DFT results

HfZr2Nb2N5 [R3m], at 4 GPa by PBE → volume 11 Å³/atom
GaInSe4Tl2 [I-42m], +4.5% uniaxial strain along [001] by PBEsol → theoretical band gap 0.7 eV
S4TeZn5 [I-4m2] by PET-OMat-S (machine-learned potential) → volume 22 Å³/atom
zinc-blende CdTe [F-43m], -0.5% biaxial strain in the (110) plane by Stillinger-Weber (force field) → energy relative to the unstrained cell 0.298 meV/atom, mean in-plane stress, positive in tension -0.278 GPa
O6Si2Ti [C2], -0.5% biaxial strain in the (100) plane by PBEsol → volume 15 Å³/atom
AlGaTi2 [Cmmm] by MACE-MPA-0 (machine-learned potential) → energy of formation -0.5 eV/atom
Bi2CoNiSi2 [R3m] by PBEsol → density of states within about 0.2 eV of the Fermi level 0.524 states/eV per atom
Co2Fe2Ni [R3m], -1.5% biaxial strain in the (0001) plane by PBE → volume 11 Å³/atom